Simulation summary

Crystal; Space group; Method; Calculated band-gap energy [eV]
Cs3RbTe2; P-4m2; r²SCAN0; 3.29